With a collision-limit estimate on CCSD(T)//PBE0-D3(BJ), we obtain for the gas-phase reaction Mo(CO)5(N2) → Mo(CO)5 + N2 (remark: not checked against measurements) a log10 of an upper bound on the high-pressure rate constant in s⁻¹ (200 °C) of 8.6, a log10 of an upper bound on the high-pressure rate constant in s⁻¹ (300 °C) of 10.1 and a log10 of an upper bound on the high-pressure rate constant in s⁻¹ (400 °C) of 11.2.
Calculations on an ordered alloy with gallium at a site fraction x = 1/16 on the carbon sublattice of C (carbon) [#227] (neutral C₁₅Ga supercell, space group F4̄3m, (111)[112̄] shear, all other stress components relaxed) with PBEsol yield a true shear stress (at 21% shear strain) of 49.8 GPa, a true shear stress (at 23.2% shear strain) of 50.9 GPa, a true shear stress (at 24% shear strain) of 51.0 GPa, a true shear stress (at 24.5% shear strain) of 51.1 GPa and a true shear stress (at 25.4% shear strain) of 49.6 GPa.
Calculations on tetragonal (P42/nmc) Hf0.5Zr0.5O2 with Ce on 6.25% of the cation sites (clamped to the polar phase's (111) plane at +1% biaxial strain, in its own lowest orientation, one quasi-random Hf15Zr15Ce2O64 cell) with r2SCAN (remark: the same calculation in r2SCAN+rVV10 missed its lab check; the tetragonal cell is distorted, and is tetragonal only on average; functionals disagree widely; the atoms moved further after the cell was relaxed, which leaves some stress) yield a mean static permittivity (at fixed strain) of 37.5, a static permittivity normal to the film (at fixed strain, with its fourfold axis at about 55° to the film's normal) of 37.8, a lowest principal static permittivity (at fixed strain) of 20.1, a middle principal static permittivity (at fixed strain) of 43.8 and a highest principal static permittivity (at fixed strain) of 48.6.
Calculations on N_O–Gaᵢ in β-gallium sesquioxide [#12] (charge 0, on the O site with 3 Ga at 1.84 to 1.94 Å, atom: N with 4 Ga at 1.88 to 1.98 Å, part of the defect) with HSE06 ΔSCF on r2SCAN geometries (remark: such values missed their lab check) yield a core-level N 1s binding-energy shift (relative to N on O's site at charge -1) of 1.19 eV.
With rev-vdW-DF2, we obtain for CH₂C(OH)CHCO* → CH₂C(O)CHCO* + H* on Ru(0001) (remark: not checked against measurements) a reaction energy (each species adsorbed separately) of -0.54 eV.
With ωB97M-V//ωB97X-D3(BJ), we obtain for the gas-phase ion-pair formation e⁻ + IrCp(CO)(CNMe) → IrCp(CNMe)⁻ + CO⁺ + e⁻ (CNMe: methyl isocyanide) (remark: not checked against measurements) a thermochemical threshold energy at 0 K of 15.75 eV.
Calculations on the reaction CoCp(CO)2* + O* → Co(cyclo[CCHCHCHCH])(CO)2* + OH* on Co(0001) with r2SCAN+rVV10//rev-vdW-DF2 (remark: the same calculation in rev-vdW-DF2 missed its lab check; its magnetic state may differ from rev-vdW-DF2's) yield an activation barrier from the separately adsorbed reactants of 1.07 eV.
Calculations on AlH(CH₃)Cl* → AlH(CH₃)* + Cl* on Al/Rh-terminated RhAl(110) with RPBE//rev-vdW-DF2 (remark: this method puts whole depositions too far uphill; a bond is so stretched that an adsorbate may be little more than its pieces) yield a reaction energy (each species adsorbed separately) of 0.13 eV.
Calculations on the reaction MoO* → Mo* + O* on Si-terminated Mo3Si(110) with harmonic transition-state theory on rev-vdW-DF2 (remark: this method missed its lab check on barriers; the saddle has no imaginary mode on a rigid slab) yield a log10 of the forward rate constant in s⁻¹ (200 °C) of 3.1, a log10 of the forward rate constant in s⁻¹ (300 °C) of 4.8, a log10 of the forward rate constant in s⁻¹ (400 °C) of 6.0 and a log10 of the backward rate constant in s⁻¹ (300 °C, per site at unit coverages) of 10.1.
Calculations on the reaction Al(C2H5)Cl2* → Al(C2H5)Cl* + Cl* on Al/Co-terminated CoAl(110) with harmonic transition-state theory on r2SCAN+rVV10//rev-vdW-DF2 (remark: the same calculation in rev-vdW-DF2 missed its lab check on barriers; the saddle is mainly another motion than the bond's breaking; the slab's lower magnetic state isn't used) yield a log10 of the forward rate constant in s⁻¹ (200 °C) of 12.6, a log10 of the forward rate constant in s⁻¹ (300 °C) of 12.6, a log10 of the forward rate constant in s⁻¹ (400 °C) of 12.6, a log10 of the backward rate constant in s⁻¹ (300 °C, per site at unit coverages) of 6.8 and a log10 of the reaction probability per collision from the gas (300 °C) of 0.0.
Calculations on vanadium incorporated on the Ga sublattice in InGaZnO₄ (indium gallium zinc oxide) [#10] (ordered-cation model, N↑ − N↓ equivalent to 1 μB at q = +1 and 2 μB at q = 0) with HISS + one-dimensional multiphonon theory with HSE06 coupling (remark: the carrier changes its orbital on the way; from an extrapolated curve; depends on where the coupling is taken; such values missed their lab check badly, and real capture can be far faster) yield a direct multiphonon capture cross-section at 300 K (hole capture at charge 0) of 4e-20 cm².
Calculations on the gas-phase dissociation Ru(acac)(CO)⁻ → Ru(CO)⁻ + acac (acac: acetylacetonato) with ωB97M-V//ωB97X-D3(BJ) (remark: not checked against measurements; a ground state's spin is unsure) yield a dissociation energy at 0 K of 4.01 eV.
Calculations on a 4-atom Ni cluster on bare AlN(10-10) (unreacted with the surface) with r2SCAN+rVV10 (remark: this method missed its lab check; the flat form isn't level) yield an energy of the heaped or upright form less the flat-lying form of 0.07 eV.
With r2SCAN, we obtain for the point defect Na_B in zinc-blende boron monoarsenide (remark: the spin is unsure) a unpaired electrons (charge +1) of 1, a unpaired electrons (charge -1) of 1, a unpaired electrons (charge -2) of 0.0 and a local moment on the Na atom (charge +1, in its PAW sphere) of 0.02 μB.
With optB86b-vdW on r2SCAN geometries, we obtain for dissolved Ag in WSi2 [I4/mmm] (rich limits set by the pure elements or spontaneous vacancies, ignoring other compounds) (remark: not checked against measurements; may not be converged with the cell's size; this route is in doubt) an equilibrium activation energy of diffusion as an interstitial, from its most stable site (W-rich) of 7.32 eV and an equilibrium activation energy of diffusion as an interstitial, from its most stable site (Si-rich) of 6.86 eV.
With r2SCAN ΔSCF on r2SCAN+rVV10 geometries, we obtain for a Cl atom (bonded to Si, and to W of the surface) of intact adsorbed SiMe3Cl on bare W(110) surface (surface concentration Γ = 0.88 nm⁻²) (remark: not checked against measurements; at best metastable, as a reacted form is lower) a core-level Cl 2p3/2 binding-energy shift (relative to Cl bonded to Si in gaseous SiMe3Cl, after adding the adsorbate-free surface's work function) of -0.46 eV, an initial-state part of the Cl 2p3/2 shift (relative to Cl bonded to Si in gaseous SiMe3Cl, after adding the adsorbate-free surface's work function) of 2.13 eV and a final-state (screening) part of the Cl 2p3/2 shift (relative to Cl bonded to Si in gaseous SiMe3Cl, after adding the adsorbate-free surface's work function) of -2.59 eV.
With r2SCAN, we obtain for a Ga atom (bonded to 4 O; 3.67 Å from the defect) (the higher in coupling of 2 such) at an O vacancy holding one H (charge -1; as H on metal; the missing O was bonded to 2 Ga and 2 Zn; nearest metals Ga at 1.8 Å, Zn at 2.6 Å, Zn at 2.8 Å, Zn at 3.3 Å and Zn at 3.4 Å) in amorphous Ga-Zn oxide (Ga:Zn = 1:2) (remark: such values missed their lab check; a learned potential made the glass; metals trap two of the electrons, and in HSE06 such forms are almost never as stable as charge +1; includes a lasting rearrangement of the glass) a quadrupole coupling C_Q of ⁷¹Ga of 21.5 MHz and a field-gradient asymmetry η of 0.82.
With HSE06 on r2SCAN geometries, we obtain for an O atom (bonded to 4 In; 3.48 Å from the defect) at an O vacancy holding one H (charge -1; as H on metal; the missing O was bonded to 1 In, 1 Ga and 1 Zn; nearest metals Ga at 1.8 Å, Zn at 2.1 Å, In at 2.7 Å, In at 3.0 Å and Zn at 3.0 Å) in amorphous phase of In-Ga-Zn-O with 5:1:6 cation stoichiometry (remark: such values missed their lab check; a learned potential made the glass; it may ionize in a larger cell; metals trap two of the electrons, and in HSE06 such forms are almost never as stable as charge +1; includes a lasting rearrangement of the glass) a quadrupole coupling C_Q of ¹⁷O of 4.72 MHz.
With ωB97M-V//ωB97X-D3(BJ), we obtain for the gas-phase dissociative electron attachment e⁻ + As(SH)3 → As(SH)2⁻ + SH (remark: not checked against measurements) a thermochemical threshold energy at 0 K of 0.68 eV.
Calculations on the point defect O_N in hexagonal boron nitride (lattice parameters fixed at measured values, defect charge 0, total spin 1/2, approximate point group Cs) with r2SCAN on HSE06 geometries yield a net spin on all the B atoms of 0.82 electrons, a net spin on all the N atoms of 0.12 electrons and a net spin on all the O atoms of 0.06 electrons.
Calculations on Mg-substituted polar orthorhombic Hf₀.₅Zr₀.₅O₂ with Mg on 3.12% of cation sites and 1.56% of the O sites vacant to compensate it ((111) film, in-plane biaxial strain 0%, a single quasi-random Zr₁₆Hf₁₅MgO₆₃ configuration) with HSE06 on r2SCAN+rVV10 geometries (remark: not checked against measurements) yield a calculated band gap (counting any defect levels) of 5.25 eV.
With r2SCAN + defect scattering theory, we obtain for off-center O on the Pt site in AlPt [#198] (remark: not checked against measurements; only the initial slope, as a whole at.% may add far less) a residual resistivity in the dilute limit of 185 μΩ cm per at.%.
Calculations on Mo(NtBu)2(NMe2)2 adsorbed on amorphous Al2O3 with 7.2 OH per nm² (0.45 intact molecules per nm²) with RPBE-D3//r2SCAN+rVV10 (remark: not checked against measurements; one small patch, and a learned potential made the glass; the surface is metastable, as it has a lower form; at best metastable, as a reacted form is lower in r2SCAN+rVV10; a bond of the surface opens) yield an adsorption energy (negative if bound) of -1.78 eV.
Calculations on the reaction HfCl4 → HfCl3* + Cl* at a full inhibitor layer of butylphosphonic acid (bound by BuPO3H2 → PC4H10O3* + ½ H2; 5.4 per nm²) on pristine Cu(111) (1.48 nm² supercell, gas pressure 10 Pa) with transition-state theory on r2SCAN+rVV10 (remark: not checked against measurements; from a constrained structure, not a true saddle; the inhibitors move aside, over an unknown barrier; the top may be a constrained point on the way into the layer; with estimated vibrations) yield a log10 of the prefactor of the reaction from the adsorbed state in s⁻¹ (250 °C) of 13.1 and a log10 of the rate constant of the reaction from the adsorbed state in s⁻¹ (250 °C) of -14.3.
With PBEsol, we obtain for the band of the Si-Si stretch of SiH2 bonded to two Si (mixed with the Si-Si stretch of SiH3 bonded to Si; motion of the slab's own bonds; one mode per cell) at the reacting site after the step Si2H6(g) → Si2H5* + H* (at the two atoms of one dimer (bare Si and bare Si)) on Si(001)-2×1 with all other surface sites capped by H (in-plane cell area of 2.4 nm²) (remark: the product may have lower forms) a harmonic wavenumber of 460 cm-1.
Calculations on Cl (Si site) at the Si-term. CoSi₂(111)/Si-term. 3C-SiC(111) coincidence interface (one solute per 1.10 nm² of interface, lattice-matched at 9:13 surface cells with a 13.9° twist, mismatch strain of 1.5% and 1.5% taken up by SiC) with r2SCAN (remark: not checked against measurements; an idealized interface, with no sites tried inside the SiC; includes a transfer of charge that parted faces wouldn't have) yield a free-surface segregation energy from a substitutional site in bulk CoSi2 (negative if bound) (solute on the SiC fracture surface) of -4.67 eV.
Calculations on La-substituted polar orthorhombic Hf₀.₅Zr₀.₅O₂ with La on 6.25% of cation sites and 1.56% of the O sites vacant to compensate it ((001) film with ε_xx = ε_yy = 0% in the film plane, one quasirandom Hf₁₅Zr₁₅La₂O₆₃ supercell, monodomain, index 1 for the long axis, index 3 for the polarization direction relative to fluorite) with r2SCAN (remark: not checked against measurements) yield a piezoelectric constant d33,f of a clamped film (along its normal) of -3.91 pm/V.
With rev-vdW-DF2, we obtain for the Ni/Si-terminated NiSi(010) surface with an adsorbed OH layer (lattice constants b < a < c) (in-plane cell area 1.16 nm²) (remark: at best metastable in rev-vdW-DF2; lies above a mixture of thinner and denser layers in rev-vdW-DF2) a work function (7.8 per nm²) of 4.90 eV and a mean Bader charge per adsorbate (7.8 per nm²) of -0.77 e.
With HSE06, we obtain for the point defect Fᵢ in anatase titanium(IV) oxide [#141] (remark: a lower state may be missing; this method missed its lab check) a lowest stable charge of -1 e.
With HISS + one-dimensional multiphonon theory with HSE06 coupling, we obtain for the point defect Ruᵢ in baddeleyite-type hafnium(IV) oxide (net magnetization 0 μB (q = 0), 1 μB (q = -1), metastable geometry for q = 0) (remark: a lower electronic state was found; one charge is never the lowest (negative U); such values missed their lab check badly, and real capture can be far faster) a direct multiphonon capture cross-section at 300 K (electron capture at charge 0) of 2.8e-15 cm².
Calculations on C_Si–S_O in alpha-quartz silicon(IV) oxide [#154] (charge 0, C1 symmetry, local vibrational mode: the 3rd highest of 3, in a phonon gap) with r2SCAN (remark: its lab check passed, but had no case like this; may lie within the host's longitudinal optical band) yield a harmonic wavenumber of 896 cm-1.
With HSE06, we obtain for an O vacancy with added NH near the interface of amorphous SiO2 on amorphous InGaZnO4 (3.3 Å into the amorphous InGaZnO4 from interface 1) (remark: one site in one model; the passivant doesn't stay bonded at the defect) a net spin moment (charge state +4) of 2 μB and a largest Hirshfeld spin of one atom, on N (charge state +4) of 1.04 μB.